LDA predicts that tetragonal CsPbFBr₂ (P4/mmm) (-0.75% uniaxial strain along [110]) has a mean lateral strain ε_lat of 0.305 %.